Simulation summary

compound  symmetry  system  method  remark  substitution energy E<sub>sub</sub> [eV]
La<sub>3</sub>NiAl<sub>5</sub>  P31m, no. 157  tin at the aluminum position (SnAl) (9-fold site), substituted fraction x = 1/15  r2SCAN+rVV10+SOC  doubtful: it includes the strain energy of another functional's geometry  -0.81
211 MAX phase V<sub>2</sub>AlC  -  oxygen at the carbon position (O<sub>C</sub>), substituted fraction x = 1/8  OFR2  doubtful: it includes the strain energy of another functional's geometry  -1.85
tetragonal Fe2B  I4/mcm  Al substituting for B, 1 in 8  r²SCAN  -  1.82
Ti<sub>5</sub>RuFe<sub>4</sub>  P4/mmm, no. 123  niobium at the titanium position (NbTi) (site 1 of 3), substituted fraction x = 1/20  MS-B86bl  doubtful: it includes the strain energy of another functional's geometry  0.85